Simulation summary

Si (Fd-3m), interstitial W at the perfect screw dislocation, Burgers vector 1/2⟨110⟩, line along ⟨110⟩, core structure: glide set, reconstructed with a double period, one defect per 15.4 Å of line | HSE06 on r2SCAN geometries (remark: the same calculation in r2SCAN missed its lab check) | defect–dislocation interaction energy, attraction counted as positive, Fermi energy 0.22 eV above the valence band edge 0.86 eV | defect–dislocation interaction energy, attraction counted as positive, Fermi energy 0.95 eV above the valence band edge 1.07 eV